DFT results

| Crystal | Space group | System | Method | Calculated E_gap [eV] |
|---|---|---|---|---|
| La4Al2O | I4/mmm | in the La4Ga2O lattice | PBEsol | 0.0 |